Computed values

Calculations on the Σ27 (552)[1-10] symmetric tilt grain boundary in bcc W with RPBE (remark: the same calculation in r2SCAN missed its lab check) yield a specific grain boundary energy of 2.540 J/m².
With GGA-PBEsol, we obtain for the Σ9 (221)[1-10] symmetric tilt grain boundary in CsCl-type RhAl (remark: not checked against measurements) a specific grain boundary energy of 1.506 J/m².
Calculations on asymmetric Σ3 (11 11 -7)/(-1 -1 17) tilt boundary about [1-10] in face-centred cubic copper with RPBE (remark: the same calculation in r2SCAN missed its lab check) yield a specific grain boundary energy of 0.522 J/m².
With RPBE, we obtain for the Σ11 (332)[1-10] symmetric tilt grain boundary in rock-salt TiN (remark: not checked against measurements) a specific grain boundary energy of 1.964 J/m².
With r²SCAN, we obtain for the (11-25) twin boundary in WC-type MoP (remark: not checked against measurements) an interfacial energy of the grain boundary of 2.086 J/m² and an excess volume divided by interface area, δV of 0.41 Å.
With RPBE, we obtain for the asymmetric 43° (-6 4 2 11)/(3 -2 -1 -1) grain boundary in hcp Ru (remark: not checked against measurements) an interfacial energy of the grain boundary of 1.98 J/m².
With GGA-PBEsol, we obtain for the (3 3 10)[1-10] symmetric tilt grain boundary in C11b MoSi2 (remark: not checked against measurements) a specific grain boundary energy of 2.200 J/m².
With r²SCAN, we obtain for the (311) twin boundary in rutile SnO2 (remark: not checked against measurements) a specific grain boundary energy of 1.035 J/m² and a V_exc/A of 0.14 Å.
With RPBE, we obtain for the Σ59 (7-13)[11-2] symmetric tilt grain boundary in fcc Ag (remark: the same calculation in r2SCAN missed its lab check) a specific grain boundary energy of 0.458 J/m².
Calculations on the asymmetric 38.8° grain boundary (-8 -11 10)/(16 -5 -2) (Σ95) in bcc Mo with RPBE (remark: not checked against measurements) yield an interfacial energy of the grain boundary of 2.02 J/m².
Calculations on the Σ43 (335)[1-10] symmetric tilt grain boundary in fcc Rh with RPBE (remark: the same calculation in r2SCAN missed its lab check; a lower structure may exist; may depend on the cell's size) yield a specific grain boundary energy of 1.090 J/m².
Calculations on the [110]-axis ATGB with a 78.6° tilt angle and (0 0 1)/(-7 7 2) boundary planes in CsCl-structure NiAl with RPBE (remark: not checked against measurements) yield an interfacial energy of the grain boundary of 0.96 J/m².
With r²SCAN, we obtain for the Σ27 (552)[1-10] symmetric tilt grain boundary in bcc Fe (remark: this method missed its lab check; r2SCAN probably overstates its magnetism) a specific grain boundary energy of 1.384 J/m² and a V_exc/A of 0.22 Å.
With RPA, we obtain for the Σ3 (111)[1-10] symmetric tilt grain boundary in rock-salt MgO (remark: not checked against measurements; a coarse k-mesh) a specific grain boundary energy of 0.710 J/m².
With RPBE, we obtain for the Σ3 (110) twist grain boundary in bcc Ta (remark: the same calculation in r2SCAN missed its lab check) a specific grain boundary energy of 0.258 J/m².
Calculations on the Σ59 (7-13)[11-2] symmetric tilt grain boundary in CsCl-type RuAl with r²SCAN (remark: not checked against measurements) yield an interfacial energy of the grain boundary of 1.746 J/m² and an excess volume divided by interface area, δV of 0.31 Å.
With RPBE, we obtain for the Σ11(113)[1-10] symmetric tilt GB in fcc Ir (remark: the same calculation in r2SCAN missed its lab check) a specific grain boundary energy of 0.558 J/m².
With r²SCAN, we obtain for the Σ3 (55-1)/(117)[1-10] asymmetric tilt grain boundary in fluorite CoSi2 (remark: not checked against measurements; may depend on the cell's size) an interfacial energy of the grain boundary of 1.213 J/m² and an excess volume divided by interface area, δV of 0.23 Å.
With r²SCAN, we obtain for the Σ89 (850)[001] symmetric tilt grain boundary in fcc Al (remark: this method missed its lab check) a specific grain boundary energy of 0.632 J/m² and a V_exc/A of 0.43 Å.
Calculations on the Σ7 (312) twin boundary in B20 CoSi with RPBE (remark: not checked against measurements) yield a specific grain boundary energy of 1.098 J/m².
Calculations on the Σ3 (110) twist grain boundary in diamond-cubic Si with HSE (remark: not checked against measurements) yield a specific grain boundary energy of 0.718 J/m².
With r²SCAN, we obtain for the Σ3 (11-1)/(-1-15)[1-10] asymmetric tilt grain boundary in bcc Nb (remark: this method missed its lab check) an interfacial energy of the grain boundary of 0.498 J/m² and an excess volume divided by interface area, δV of 0.06 Å.
Calculations on the asymmetric 93° grain boundary (-1 -1 0)/(4 0 1) in C49 ZrSi2 with RPBE (remark: not checked against measurements) yield an interfacial energy of the grain boundary of 1.17 J/m².
With r²SCAN, we obtain for the (338)[1-10] symmetric tilt grain boundary in C11b WSi2 (remark: not checked against measurements; a lower structure may exist) an interfacial energy of the grain boundary of 2.342 J/m² and an excess volume divided by interface area, δV of 0.40 Å.